DFT results

HSE06 hybrid DFT gives a regular Si-Si bond with added NH near the interface of SiO2 on Si(001) (model 3) (1.6 Å into the Si from interface 1) (remark: one site in one model; shallow levels aren't counted; a lower structure may be missing) a defect charge stable across the Si bandgap of 0.00 e.